Calculated properties

Ba<sub>4</sub>MgU<sub>3</sub>O<sub>12</sub> (C2/m) by r²SCAN+U → net magnetization 0.20 Bohr magnetons per atom
KCo(CO3)(PO4) (P-1) by r²SCAN+U → μ_Co 1.13 μB
Y<sub>3</sub>Cu<sub>2</sub>Ga (P4/mmm) by r²SCAN → ε″ (interband, 3 eV) 12, ε″ (interband, 5 eV) 7.5
BaAg2GeTe3S (P1) by r²SCAN+rVV10 → Ba-site V<sub>zz</sub> 2.94 ×10²¹ V/m², quadrupole asymmetry parameter for barium 0.59, absolute value of eQV_zz/h at the barium nucleus 16.8 MHz, highest nuclear quadrupole resonance frequency of barium 8.87 MHz, Ge-site V<sub>zz</sub> 1.68 ×10²¹ V/m², quadrupole asymmetry parameter for germanium 0.69
Rb<sub>2</sub>TcI<sub>5</sub>Br (I4mm) by r²SCAN+rVV10 → theoretical VBM–CBM gap 1.09 eV
BaPdAuGa<sub>2</sub> (P4/nmm) by r²SCAN → ε″ (interband, 0.5 eV) 66, ε″ (interband, 0.75 eV) 53, ε″ (interband, 1 eV) 46, ε″ (interband, 1.25 eV) 28, ε″ (interband, 1.5 eV) 21, ε″ (interband, 2 eV) 14
Rb2SeI2Cl4 (I4/m) by r²SCAN+rVV10 → electron eff. mass (ab plane) 0.72 m0, electron effective mass along c 0.19 m0
Zr4RhZn (P4/mmm) by r²SCAN (remark: metallic, and in good metals electrons carry most of the heat) → ratio of bulk to shear moduli (K/G) 2.43, longitudinal speed of sound 5.02 km/s, speed of sound (transverse waves) 2.59 km/s, average sound velocity 2.90 km/s, Debye temperature θ<sub>D</sub> 319 K, minimal lattice thermal conductivity (k<sub>min</sub>) 0.78 W/(m K)
Sc<sub>3</sub>CSe<sub>2</sub> (Immm) by r²SCAN → 3d orbital population per Sc atom (occupied states) 1.8, centroid of the occupied Sc 3d PDOS (E<sub>F</sub> = 0) -3.32 eV, 2p orbital population per C atom (occupied states) 3.5, centroid of the occupied C 2p PDOS (E<sub>F</sub> = 0) -2.44 eV, 4p orbital population per Se atom (occupied states) 4.7, centroid of the occupied Se 4p PDOS (E<sub>F</sub> = 0) -4.71 eV
La<sub>2</sub>Mn<sub>2</sub>Si<sub>2</sub>C (C2/m) by r²SCAN → mean Bader charge on lanthanum atoms 1.52 e, mean Bader charge on manganese atoms 0.41 e, mean Bader charge on silicon atoms -1.16 e, mean Bader charge on carbon atoms -1.53 e
Rb<sub>3</sub>Mn<sub>2</sub>SnCl<sub>9</sub> (P-3m1) by HSE06 → theoretical minimum direct band gap 3.96 eV, theoretical band gap with SOC 3.65 eV
AgTeO3 (P21/m) by GW (G0W0 from r²SCAN) → theoretical minimum direct band gap 3.04 eV, quasiparticle renormalization factor Z at the VBM 0.75, Z factor at the conduction band edge 0.79, theoretical band gap with SOC 2.84 eV, theoretical minimum direct band gap with spin-orbit coupling 3.01 eV